{"compound": "CsCl-type ScCd", "system": "(110) facet, d_slab = 7.4 Å", "method": "DFT-PBE", "vacuum work function [eV]": 3.87}
{"compound": "Ni₂GeSi", "system": "film, in (100) orientation,, thickness ≈ 9 Å, Ti substituted for the outermost Ge", "method": "DFT-PBEsol", "vacuum work function [eV]": 3.78}
{"compound": "tetragonal V₂CO₂", "space_group": "I4̄m2, No. 119", "system": "two-dimensional structure, 3 ML", "method": "PBE+U", "remark": "doubtful", "vacuum work function [eV]": 5.61}
{"compound": "TiGeS₂Se₂", "system": "two-dimensional structure", "method": "DFT-PBEsol", "remark": "doubtful", "vacuum work function [eV]": 5.88}
{"compound": "Pb", "system": "film, in (0001) orientation,, thickness ≈ 12 Å, Cd substituted for the outermost Pb", "method": "DFT-PBE", "vacuum work function [eV]": 3.74}
{"compound": "B2S2Te", "space_group": "P-3m1", "system": "sheet, 1 layer", "method": "PBE+D3(BJ)", "vacuum work function [eV]": 3.64}
{"compound": "Sn₃H", "system": "two-dimensional structure, Cl substituted for the outermost H atoms", "method": "HSE06+D3(BJ)", "vacuum work function [eV]": 6.41}
{"compound": "NiAs-type CrTe", "system": "(112̄0) facet, d_slab = 8.3 Å", "method": "WC", "vacuum work function [eV]": 4.34}
{"compound": "orthorhombic Nb₃CN₂", "space_group": "Immm, No. 71", "system": "(001) facet, d_slab = 18.8 Å", "method": "DFT-PBEsol", "vacuum work function [eV]": 3.46}
{"compound": "marcasite-type FeSe₂", "space_group": "Pnnm, No. 58", "system": "(100) facet, d_slab = 7.1 Å", "method": "SCAN", "remark": "doubtful", "vacuum work function [eV]": 4.89}
{"compound": "GaAlSb2", "space_group": "Cm", "system": "(010) surface, 5.6 Å film", "method": "DFT (LDA)", "vacuum work function [eV]": 4.54}
{"compound": "cubic Rb₂SbCl₆", "space_group": "Fm3̄m, No. 225", "system": "(111) facet, d_slab = 11.7 Å", "method": "r2SCAN+rVV10", "vacuum work function [eV]": 5.22}